Simulation summary

crystal; space group; case; theory; remark; result
BaCa2Au2 intermetallic; #36; -; PBEsol; without LO-TO splitting; highest phonon wavenumber at q = 0 (without LO–TO splitting) 200 cm^-1
Sc4IrBi2; I4/mcm; (101) surface, 12.3 Å film; SOGGA; doubtful: it includes the strain energy of another functional's geometry; γ_surf 1.31 J/m^2
Zn5Mg3Se4Te4; #6; Cd substitutional on Zn (site 1 of 5), 1-in-10 replacement; HSE06; -; "calculated largest energy gap near the Fermi level 2.039 eV; calculated HOMO-LUMO energy gap ΔEHL 2.039 eV"
NbRhPtPd intermetallic; #119; -; r2SCAN; -; ΔEf -0.58 eV per atom